Calculated properties

Mg,W-codoped polar orthorhombic ZrO2 (Pca2₁) with 6.25% Mg and 6.25% W on the cation sites (fully relaxed, one Zr28Mg2W2O64 special quasirandom structure (SQS), single-domain, x_1 along the long axis and x_3 along P, with P referenced to fluorite) was studied in r²SCAN+rVV10 (remark: not checked against measurements), where its elastic constant C44 equals 82 GPa, its elastic constant C55 equals 78 GPa and its elastic constant C66 equals 112 GPa.